Computed values

Q: What does optB88-vdW//rev-vdW-DF2 give for NH2* on hfac-precovered Rh(211) (1.7 hfac/nm²) (1.78 nm² cell, hfac: hexafluoroacetylacetonate) (remark: the same calculation in rev-vdW-DF2 missed its lab check on clean surfaces; the layer has a lower arrangement that the search missed; the search may have missed a lower arrangement of the layer)?
A: The formation energy (against NH3(g) and H2(g)) is -1.10 eV.

Q: What does DFT-HSE06 give for a pair made of a Zr-on-In substitution and an O interstitial in cubic diindium trioxide (charge 0, spin 1/2, on the In site with 6 O at a mean 2.19 Å, about C1 symmetry, nucleus: Zr with 7 O at 2.01 to 2.23 Å, part of the defect, 2.01 Å from the atom with the most spin) (remark: this charge is never the stable one)?
A: The quadrupole coupling eQVzz/h of ⁹¹Zr is 41.7 MHz, the field-gradient asymmetry η is 0.63, the net spin on the atom (in its Voronoi cell) is -0.022 electrons, the net s spin on the atom (in its PAW sphere) is -0.003 electrons, the net p spin on the atom (in its PAW sphere) is -0.001 electrons and the net d spin on the atom (in its PAW sphere) is -0.017 electrons.

Task: estimate the optB88-vdW//rev-vdW-DF2 result for the CCHCHCO* fragmentation step giving CHCHC* + CO* on an Ir(100) slab (remark: the same calculation in rev-vdW-DF2 missed its lab check).
Answer: activation barrier from the adsorbed reactant 0.82 eV

Q: What does r2SCAN on HSE06 geometries give for a Co-on-Al substitution in wurtzite aluminium nitride (charge -2, spin 1, about C1 symmetry, nucleus: N with 3 Al at 1.81 Å and 1 Co at 2.14 Å, 2.14 Å from the atom with the most spin) (remark: in a test radical the isotropic part was over 25% off the all-electron value)?
A: The isotropic ¹⁴N hyperfine coupling a is 2.79 MHz and the axial ¹⁴N hyperfine coupling b (A∥ = a + 2b) is 0.71 MHz.

Q: What does DFT-PBEsol give for the band of the umbrella of CH3 bonded to C (mixed with the wag of CH2 bonded to C and N; one mode per cell) at the reacting site after the step Si-H* + Hf(NEtMe)4 → Si-NEtMe* + HfH(NEtMe)3 on H-terminated Si(100)-(2×1) (one H per dimer atom) (1.2 nm² cell) (remark: not checked against measurements; the product may have lower forms)?
A: The infrared intensity (per cell, field normal to the surface) is 16 km/mol.

Task: estimate the rev-vdW-DF2 result for NiAl(100)-Al surface carrying an atomic P adlayer (1.0 nm² cell) (remark: lies above a mixture of thinner and denser layers in rev-vdW-DF2).
Answer: work function (7.0 per nm²) 5.18 eV, mean Bader charge per adsorbate (7.0 per nm²) -1.37 e, work function (8.0 per nm²) 5.29 eV and mean Bader charge per adsorbate (8.0 per nm²) -1.08 e

Task: estimate the HSE06 on r2SCAN geometries result for an O atom (bonded to 2 In and 2 Zn; 3.67 Å from the defect) at interstitial H (charge -1; as a hydroxyl; nearest metals Zn at 2.3 Å, Zn at 2.4 Å, Zn at 2.5 Å, In at 2.9 Å and Zn at 2.9 Å) in amorphous In-Ga-Zn oxide (In:Ga:Zn = 5:1:6) (remark: such values missed their lab check; a learned potential made the glass; it may ionize in a larger cell; metals trap two of the electrons, and in HSE06 such forms are almost never as stable as charge +1; includes a lasting rearrangement of the glass).
Answer: quadrupole coupling C_Q of ¹⁷O -1.78 MHz

Task: estimate the HISS result for oxygen vacancy in amorphous In–Ga–Zn–O (In:Ga:Zn = 5:1:3) (21 sampled sites that can trap electrons, Fermi level at the conduction band minimum) (remark: a learned potential made the glass; not checked against measurements).
Answer: share of sites whose stable charge is +2 52 % and share of sites whose stable charge is 0 48 %